{"compound": "triclinic Li4CrNbW2O12", "space_group": "P1", "method": "r2SCAN+U", "shear modulus [GPa]": 89, "Young's modulus [GPa]": 220}
{"compound": "triclinic S6O18", "space_group": "P-1", "method": "r2SCAN+D4", "shear modulus [GPa]": 8, "Young's modulus [GPa]": 20}
{"compound": "orthorhombic Ca2MoO4", "space_group": "Pbca", "method": "r2SCAN+U", "shear modulus [GPa]": 58, "Young's modulus [GPa]": 154}
{"compound": "tetragonal Sr2N2S", "space_group": "I41/amd", "method": "r2SCAN meta-GGA", "shear modulus [GPa]": 36, "Young's modulus [GPa]": 90}
{"compound": "monoclinic Nb2Mn2Si", "space_group": "C2/m", "method": "r2SCAN meta-GGA", "shear modulus [GPa]": 119, "Young's modulus [GPa]": 283}
{"compound": "orthorhombic MgMnGeTe3", "space_group": "Pmn21", "method": "r2SCAN+rVV10", "shear modulus [GPa]": 18, "Young's modulus [GPa]": 44}
{"compound": "Mg4VO5", "space_group": "I4/mmm", "method": "r2SCAN+U", "shear modulus [GPa]": 129, "Young's modulus [GPa]": 310}
{"compound": "monoclinic W2O5", "space_group": "P2/m", "method": "r2SCAN+U", "shear modulus [GPa]": 81, "Young's modulus [GPa]": 215}